rev-vdW-DF2 gives the surface reaction SiHBr3_ads → SiBr3_ads + H_ads on C54-type TiSi2(131) terminated by both Si and Ti atoms (axis convention a < b < c) (remark: not checked against measurements) a reaction energy with each species adsorbed separately of -1.45 eV. RPBE//r2SCAN+rVV10 predicts that the etch step (*O)3Si(CF3) + HF(g) + H2O(g) → (*O)3SiF + CHF3(g) + H2O(g) (HF replacing CF3, with H2O as the proton's relay) on OH-terminated SiO2(101) (α-cristobalite, single silanols, 4.9 OH nm⁻²) (simulation cell of 1.63 nm²) (remark: not checked against measurements) has an E_rxn (non-interacting products minus non-interacting reactants) of -1.95 eV. r2SCAN on r2SCAN+rVV10 geometries gives the reaction Si-O + HCl → Si-Cl + H-O of one molecule with one Si-O bond in amorphous Zn2SiO4 (lowest found in a search over such bonds) (remark: the same calculation in r2SCAN+rVV10 missed its lab check on reaction energies; a learned potential made the glass; the search is unsure in glasses with a metal) a reaction energy ΔE referenced to the isolated molecule and the bare glass, negative if favorable of -0.09 eV. RPBE//rev-vdW-DF2 predicts that the reaction CH2CN* → CHCN* + H* on Al/Cu-terminated η2-CuAl(001) (axes b < c < a) (remark: not checked against measurements) has a reaction energy with each species adsorbed separately of 0.43 eV.